With r²SCAN+rVV10, we obtain for the reaction Si-O + HF → Si-F + H-O of one molecule with one Si-O bond in amorphous SiO2 (densified) (at the bond with the lowest-energy activated complex found) (remark: barely checked against measurements; the glass is a bond-switching model; probably about 0.2 eV too low, to judge by coupled cluster on molecules) an activation energy relative to the molecule's lowest-energy state next to the bond of 0.58 eV.